First-principles data

At the r2SCAN+rVV10 level, a surface O atom (bonded to Si, and to Zr of the adsorbate; 0.2 Å below the adsorbate-free surface's top heavy atom) beside the adsorbed product of the step O-H* + ZrCp(NMe2)3 → O-Zr(C5H5)(NMe2)2* + HNMe2 on α-cristobalite SiO₂(101) surface with 4.9 single silanol groups per nm² (adsorbed at a surface density of 0.61 × 10¹⁴ per cm²) (remark: the product may have lower forms) shows a length of the O–Si bond of 1.60 Å and a bond length between surface O and adsorbate Zr of 2.00 Å.